DFT results

[HSE06 hybrid DFT] orthorhombic AsCaCu4Sb (space group Cmmm, no. 65) (remark: doubtful: it includes the strain energy of another functional's geometry): ΔE_mix vs. P42/mnm CaCu4Sb2 and P42/mnm CaCu4As2 = 7.889 meV per atom